Simulation summary

crystal; space group; case; method; remark; result; measured
zinc blende cadmium selenide; F-43m; -; evGW0@r2SCAN; -; calculated band gap E_g 1.64 eV; band gap 1.7 eV (zincblende, 300 K)
NiAs-type MgTe; P63/mmc; -1% uniaxial strain along [11-20]; GGA-PBEsol; -; "energy relative to the unstrained structure 0.518 meV atom⁻¹; applied uniaxial stress (σ > 0 for tension) -0.640 GPa; hole effective mass (harmonic mean over directions) 0.302 m_0"; -
ordered PbSi0.25Ge0.75; Pmm2; -; SOGGA; doubtful: it relaxed to a cell whose proportions differ from the given one's by over 8%; ΔE_f 0.27 eV atom⁻¹; -
Ca2LaInCu2Se6; Pm; -; HSE; -; ΔE_f -1.36 eV atom⁻¹; -
Ni1 Ru5 W2; Amm2; (001)-plane biaxial strain: +1%; PET-MAD-S 1.6 (machine-learned potential); -; "energy relative to the unstrained structure 3.922 meV atom⁻¹; direction-averaged in-plane stress σ_ip (positive for tension) 4.567 GPa"; -
Al1 Cu3 Mn4; Immm; -; GGA-PBEsol; -; near-Fermi-level density of states (DOS, window half-width ≈ 0.2 eV) 0.832 states/eV per atom; -
Cu3 S3 Ta1 Te1; R3m; -; MACE-MPA-0 (machine-learned potential); -; lowest zone-center optical phonon frequency (negative if imaginary) 71.23 cm⁻¹; -
Ca1 In1 Pb1; P63/mmc; external pressure of 2 GPa; OFR2; -; near-Fermi-level density of states (DOS, window half-width ≈ 0.2 eV) 0.434 states/eV per atom; -